DFT results

ordered W0.5Mo0.5Se2, two-dimensional crystal, +1% biaxial strain in its plane by DFT (PBE) → strain energy per atom 2.434 meV per atom, avg. in-plane σ2D (tension > 0) 1.328 N/m
GaAlSb2 in P3m1, +0.5% uniaxial strain along [1-100] by PET-OMat-S+D3(BJ) (machine-learned potential) → strain energy per atom 0.178 meV per atom, applied uniaxial stress (σ > 0 for tension) 0.383 GPa
monoclinic O5 Sb1 Ta1 in P2/m, +2.4% biaxial strain in the (001) plane, other dimensions held by r2SCAN meta-GGA (remark: doubtful: it includes the strain energy of another functional's geometry) → strain energy per atom 45.84 meV per atom
monoclinic B1 Co1 Fe1 in Cm, +1.6% uniaxial strain along [010] by PET-OMat-S (machine-learned potential) → strain energy per atom 1.712 meV per atom, applied uniaxial stress (σ > 0 for tension) 3.867 GPa
cristobalite-type boron phosphate in I-4, -3% biaxial strain in the (001) plane, other dimensions held by PBE+D3(BJ) → strain energy per atom 7.325 meV per atom, average in-plane normal stress (+ tensile, − compressive) -3.821 GPa
Sn5S2Se2Te in Imm2, -1.5% biaxial strain in the (010) plane by DFT (PBEsol) → strain energy per atom 5.692 meV per atom, average in-plane normal stress (+ tensile, − compressive) -2.433 GPa
orthorhombic Fe1 Ni2 Pt1 in Pmm2, -1.5% biaxial strain in the (001) plane by SevenNet-0 (machine-learned potential) → strain energy per atom 2.966 meV per atom, average in-plane normal stress (+ tensile, − compressive) -2.711 GPa
monoclinic Ag2 Cu1 O3 in C2/c, +4.5% uniaxial strain along [100] by MACE-MPA-0 (machine-learned potential) → strain energy per atom 4.027 meV per atom, applied uniaxial stress (σ > 0 for tension) 2.135 GPa
orthorhombic Ge1 Si2 in Imm2, -0.8% biaxial strain in the (001) plane by DFT-LDA → strain energy per atom 1.387 meV per atom, average in-plane normal stress (+ tensile, − compressive) -1.388 GPa
trigonal Al2 In1 N3 in P3m1, -4.5% biaxial strain in the (0001) plane, other dimensions held by PET-OMat-S (machine-learned potential) → strain energy per atom 67.29 meV per atom, average in-plane normal stress (+ tensile, − compressive) -21.48 GPa
cubic cuprous oxide in Pn-3m, +1.5% uniaxial strain along [001], other dimensions held by MACE-MPA-0+D3(BJ) (machine-learned potential) → strain energy per atom 1.285 meV per atom, applied uniaxial stress (σ > 0 for tension) 2.103 GPa
SnCuO2, sheet, +2.4% uniaxial strain in its plane, at right angles to a shortest lattice vector, other dimensions held by MACE-MPA-0 (machine-learned potential) → strain energy per atom 3.137 meV per atom, 2D uniaxial stress σ (positive in tension) 1.098 N/m
4H-zinc sulfide in P63mc, -0.75% biaxial strain in the (0001) plane by Stillinger-Weber (force field) → strain energy per atom 0.766 meV per atom, average in-plane normal stress (+ tensile, − compressive) -0.867 GPa
trigonal ordered Ti0.5Zr0.5S2 in P3m1, +1.5% uniaxial strain along [11-20] by DFT-LDA → strain energy per atom 1.922 meV per atom, applied uniaxial stress (σ > 0 for tension) 2.115 GPa
orthorhombic In2 N7 Sc5 in Immm, -2.4% uniaxial strain along [100] by DFT (PBEsol) → strain energy per atom 8.117 meV per atom, applied uniaxial stress (σ > 0 for tension) -9.285 GPa
hexagonal Co6 Ge6 Mg1 in P6/mmm, -3% biaxial strain in the (0001) plane by DFT (PBEsol) (remark: doubtful) → strain energy per atom 28.33 meV per atom
trigonal Co2 Mn1 Pb2 Ru1 in P-3m1, +1.5% uniaxial strain along [1-100], other dimensions held by PET-OMat-S (machine-learned potential) → strain energy per atom 2.162 meV per atom, applied uniaxial stress (σ > 0 for tension) 2.832 GPa
monoclinic ordered Hf0.4Zr0.2Ti0.4N in Cm, -1.2% biaxial strain in the (010) plane by PET-OMat-S (machine-learned potential) → strain energy per atom 5.841 meV per atom, average in-plane normal stress (+ tensile, − compressive) -7.258 GPa
TaNbIr2 in P4/mmm, +0.8% biaxial strain in the (001) plane by MACE-MPA-0 (machine-learned potential) → strain energy per atom 3.055 meV per atom, average in-plane normal stress (+ tensile, − compressive) 3.761 GPa
monoclinic Ga1 In1 O5 Sn1 in P2/m, -1.5% biaxial strain in the (001) plane by PET-MAD-S 1.6 (machine-learned potential) → strain energy per atom 4.891 meV per atom, average in-plane normal stress (+ tensile, − compressive) -4.051 GPa
monoclinic Cu7 In1 O4 in P2/m, +3% uniaxial strain along [001] by DFT (PBE) → strain energy per atom 1.617 meV per atom, applied uniaxial stress (σ > 0 for tension) 1.265 GPa
ZnNi2O4 spinel, +2% biaxial strain in the (111) plane by CHGNet 0.3.0 (machine-learned potential) → strain energy per atom 2.120 meV per atom, average in-plane normal stress (+ tensile, − compressive) 3.199 GPa
pyrochlore Y2Mn2O7, +0.75% biaxial strain in the (001) plane by SevenNet-l3i5 (machine-learned potential) → strain energy per atom 1.308 meV per atom, average in-plane normal stress (+ tensile, − compressive) 2.398 GPa
tetragonal ordered Mg0.5Cd0.5Te in P4/mmm, -0.5% uniaxial strain along [001] by PET-OMAD-S (machine-learned potential) → strain energy per atom 0.201 meV per atom, applied uniaxial stress (σ > 0 for tension) -0.495 GPa
monoclinic ordered In0.5GaAl0.5O3 in Cm, +2% uniaxial strain along [010] by r2SCAN meta-GGA (remark: doubtful: it includes the strain energy of another functional's geometry) → strain energy per atom 4.138 meV per atom
CuAu-ordered Ga2AsSb in P-4m2, +4.5% uniaxial strain along [001], other dimensions held by DFT (PBE) → strain energy per atom 12.09 meV per atom
monoclinic Cu2 In1 O4 Sc1 in P2/m, -4.5% uniaxial strain along [100] by SevenNet-0 (machine-learned potential) → strain energy per atom 10.53 meV per atom, applied uniaxial stress (σ > 0 for tension) -5.352 GPa
tetragonal Ge1 Hf1 O8 Ti1 Zr1 in I-4, +2% biaxial strain in the (001) plane by PET-OMAD-S (machine-learned potential) → strain energy per atom 11.71 meV per atom, average in-plane normal stress (+ tensile, − compressive) 8.769 GPa
orthorhombic O6 Pb1 Sn1 Ti1 Zr1 in Imm2, +2.4% biaxial strain in the (001) plane by PET-OMAD-S (machine-learned potential) → strain energy per atom 8.963 meV per atom, average in-plane normal stress (+ tensile, − compressive) 4.687 GPa
rhombohedral ordered AlTe0.5Se0.5 in R3m, +0.75% shear strain between [11-20] and [0001] by SevenNet-l3i5+D3(BJ) (machine-learned potential) → strain energy per atom 0.037 meV per atom, shear stress component 0.052 GPa
rhombohedral BiAlO3, +1% biaxial strain in the (0001) plane by MACE-MPA-0 (machine-learned potential) → strain energy per atom 2.587 meV per atom, average in-plane normal stress (+ tensile, − compressive) 3.498 GPa
tetragonal Ni3 P8 Ti4 in P-4m2, -1.6% biaxial strain in the (001) plane by PET-OMat-S (machine-learned potential) → strain energy per atom 5.109 meV per atom, average in-plane normal stress (+ tensile, − compressive) -3.901 GPa